{"formula": "HfO2", "sg": "P2_1/c", "case": "baddeleyite cell with a < b < c and monoclinic angle 100°, compressed in the [010] direction, free to deform laterally and in shear", "xc": "r2SCAN", "length of the most stretched Hf–O bond at 0% compressive strain [Å]": 2.239, "length of the most stretched Hf–O bond at 0.8% compressive strain [Å]": 2.246, "length of the most stretched Hf–O bond at 2% compressive strain [Å]": 2.256, "length of the most stretched Hf–O bond at 4% compressive strain [Å]": 2.270, "length of the most stretched Hf–O bond at 6% compressive strain [Å]": 2.280, "length of the most stretched Hf–O bond at 8% compressive strain [Å]": 2.296}